First-principles data

* baddeleyite-type HfO2, ruthenium substituting for hafnium, charge -1, spin 1/2, about C1 symmetry, nucleus: O with 1 Ru at 1.99 Å and 2 Hf at 2.01 to 2.11 Å, 1.99 Å from the atom with the most spin: r2SCAN on HSE06 geometries ¹⁷O quadrupole coupling constant -3.41 MHz, net unpaired spin inside the atomic Voronoi polyhedron 0.035 electrons
* cubic Ni in Fm-3m, cubic, O adatom on the (111) surface, O adsorbed at a mid-terrace hcp site, coordinated to 3 terrace Ni atoms, on unreconstructed stepped (557) with 12.0 Å terraces and close-packed, square-microfacet A steps, one O every 7.3 Å along the step direction: DFT-PBEsol height relative to the unrelaxed terrace 1.17 Å, shortest oxygen-nickel distance 1.81 Å